Computed values

According to PBE, BaSm2PtO5 (P4/mbm) has a formation energy from the elements of -2.6 eV atom⁻¹.

At the r2SCAN level, Cs10Cu9Br6Cl14 (P-1) shows a density of 3.41 g cm⁻³, a decomposition energy (negative if stable) of 33 meV per atom and an atomization energy per atom of 3.14 eV atom⁻¹.

According to r2SCAN, Co12Zn4C3 (P4/mmm) has a magnetic moment per atom of 0.3 μB/atom.

According to vdW-DF-cx, LiCu2TaSe4 (I-42m) has an E_exf of 19.5 meV/Å^2.

According to r2SCAN+rVV10, Tl2Hg2CdTe4 (C2/c) has a compression modulus of 24 GPa.

At the r2SCAN+rVV10 level, Cs2SbBrCl4 (Cm) shows a density of 3.60 g cm⁻³, a decomposition energy (negative if stable) of 20 meV per atom and an atomization energy per atom of 3.07 eV atom⁻¹.

At the r2SCANh level, KTaTeO6 (P-4m2) (no spin) shows a formation energy from the elements of -2.1 eV atom⁻¹.

At the r2SCAN+rVV10 level, GeC4F3 (P2) (no spin) shows a formation energy from the elements of -1.2 eV atom⁻¹.

At the r2SCANh level, AlSbTe (R3) shows a formation energy from the elements of -0.4 eV atom⁻¹.

At the r2SCAN level, YFePt2 (P6_3/mmc) shows a density of 11.92 g cm⁻³, an atomization energy per atom of 5.86 eV atom⁻¹ and a DOS(EF) of 0.38 per eV per atom.

At the r2SCAN+rVV10 level, Cs2AgPS4 (I-4) shows a calculated smallest valence-to-conduction band separation at the same k-point of 2.90 eV.

At the PBE level, BaGdAuTe3 (Cmcm) shows a magnetic moment per atom of 0.0 μB/atom.